First-principles data

amorphous ternary oxide containing indium and zinc in a mole ratio of 1 to 2, Zn atom (bonded to 4 O; 3.34 Å from the defect) at interstitial H (charge -1; as H on metal; nearest metals Zn at 1.7 Å, Zn at 2.0 Å, In at 2.0 Å, In at 2.8 Å and Zn at 3.3 Å) by HSE06 on r2SCAN geometries (remark: such values missed their lab check; a learned potential made the glass; it may ionize in a larger cell; usually not the lowest form at this charge) -> C_Q (e²qQ/h) of ⁶⁷Zn 13.5 MHz
amorphous Ga-Zn oxide (Ga:Zn = 1:5), Zn atom (bonded to 3 O and 1 H; to 4 O without the defect; 1.92 Å from the defect) at an O vacancy holding two H (charge 0; as two H on metals; the missing O was bonded to 4 Zn; nearest metals Zn at 1.6 Å, Zn at 2.1 Å, Zn at 2.1 Å, Zn at 2.7 Å and Zn at 3.5 Å) by HSE06 on r2SCAN geometries (remark: such values missed their lab check; a learned potential made the glass; includes a lasting rearrangement of the glass) -> C_Q (e²qQ/h) of ⁶⁷Zn 21.6 MHz
amorphous Ga-Zn oxide (Ga:Zn = 1:2), Zn atom (bonded to 4 O; 3.89 Å from the defect) at an O vacancy holding one H (charge +1; as H on metal; the missing O was bonded to 1 Ga and 3 Zn; nearest metals Ga at 1.7 Å, Zn at 2.2 Å, Zn at 2.3 Å, Zn at 2.6 Å and Zn at 3.4 Å) by LAK on r2SCAN geometries (remark: such values missed their lab check; a learned potential made the glass) -> C_Q (e²qQ/h) of ⁶⁷Zn 24.0 MHz
amorphous ternary oxide containing gallium and zinc in a mole ratio of 1 to 1, Zn atom (bonded to 4 O; 3.61 Å from the defect) at an O vacancy (charge +2; the missing O was bonded to 1 Ga and 2 Zn; nearest metals Zn at 1.9 Å, Ga at 2.4 Å, Zn at 2.4 Å, Ga at 2.7 Å and Zn at 2.8 Å) by HSE06 on r2SCAN geometries (remark: such values missed their lab check; a learned potential made the glass) -> C_Q (e²qQ/h) of ⁶⁷Zn 15.6 MHz
amorphous ternary oxide containing indium and zinc in a mole ratio of 1 to 5, Zn atom (with a share of the trapped electrons; neighbours O at 1.92 and 1.98 Å; nearest metal Zn at 2.49 Å; 3.0 Å from the defect) at interstitial H (charge -1; as a hydroxyl; nearest metals Zn at 2.4 Å, Zn at 2.4 Å, Zn at 2.4 Å, Zn at 2.6 Å and Zn at 2.7 Å) by HSE06 on r2SCAN geometries (remark: such values missed their lab check; a learned potential made the glass; metals trap two of the electrons, and in HSE06 such forms are almost never as stable as charge +1; includes a lasting rearrangement of the glass) -> C_Q (e²qQ/h) of ⁶⁷Zn 45.9 MHz, asymmetry parameter η of the electric field gradient tensor 0.67
amorphous Ga-Zn oxide (Ga:Zn = 2:1), Zn atom (bonded to 4 O; 3.39 Å from the defect) at an O vacancy holding one H (charge +1; as H on metal; the missing O was bonded to 2 Ga and 1 Zn; nearest metals Ga at 1.6 Å, Zn at 1.9 Å, Ga at 2.1 Å, Zn at 3.4 Å and Zn at 3.7 Å) by LAK on r2SCAN geometries (remark: such values missed their lab check; a learned potential made the glass) -> C_Q (e²qQ/h) of ⁶⁷Zn 39.2 MHz